{"formula": "amorphous Ca0.6Ti0.4O1.4 on 4H-SiC", "xc": "r2SCAN", "remark": "a learned potential made the glass", "mass density of the insulator [g/cm³]": 3.073, "optical dielectric constant of the insulator": 3.454}
{"formula": "Mg0.5P0.5O1.07N0.46–GaN interface", "xc": "r2SCAN", "remark": "a learned potential made the glass", "mass density of the insulator [g/cm³]": 2.553, "optical dielectric constant of the insulator": 2.607}
{"formula": "Al0.5Hf0.5O1.5N0.17–Si interface", "xc": "r2SCAN", "remark": "a learned potential made the glass; this method failed its lab check", "mass density of the insulator [g/cm³]": 6.534, "optical dielectric constant of the insulator": 3.666}
{"formula": "amorphous Zr0.8La0.2O1.38N0.35 on GaN", "xc": "r2SCAN", "remark": "a learned potential made the glass", "mass density of the insulator [g/cm³]": 5.497, "optical dielectric constant of the insulator": 5.028}
{"formula": "Hf0.9Mg0.1O1.9–4H-SiC interface", "xc": "r2SCAN", "remark": "a learned potential made the glass", "mass density of the insulator [g/cm³]": 8.674, "optical dielectric constant of the insulator": 4.077}
{"formula": "GaYO3–Si interface", "xc": "r2SCAN", "remark": "a learned potential made the glass; this method failed its lab check", "mass density of the insulator [g/cm³]": 4.961, "optical dielectric constant of the insulator": 3.523}
{"formula": "Ga0.8Zn0.2O1.4–InP interface", "xc": "r2SCAN", "remark": "a learned potential made the glass; this method failed its lab check", "mass density of the insulator [g/cm³]": 4.822, "optical dielectric constant of the insulator": 3.354}
{"formula": "amorphous Zr0.9Al0.1O1.67N0.19 on GaN", "xc": "r2SCAN", "remark": "a learned potential made the glass", "mass density of the insulator [g/cm³]": 5.091, "optical dielectric constant of the insulator": 4.628}
{"formula": "amorphous Ga0.6Al0.4O1.5 on InP", "xc": "r2SCAN", "remark": "a learned potential made the glass; this method failed its lab check", "mass density of the insulator [g/cm³]": 4.226, "optical dielectric constant of the insulator": 3.096}
{"formula": "P0.8Dy0.2O1.67N0.42–GaN interface", "xc": "r2SCAN", "remark": "a learned potential made the glass", "mass density of the insulator [g/cm³]": 3.136, "optical dielectric constant of the insulator": 2.495}
{"formula": "Ta0.9Sr0.1O1.71N0.43–InP interface", "xc": "r2SCAN", "remark": "a learned potential made the glass; this method failed its lab check", "mass density of the insulator [g/cm³]": 7.334, "optical dielectric constant of the insulator": 4.544}
{"formula": "Ga0.6Si0.4O1.46N0.16–GaN interface", "xc": "r2SCAN", "remark": "a learned potential made the glass", "mass density of the insulator [g/cm³]": 3.484, "optical dielectric constant of the insulator": 2.761}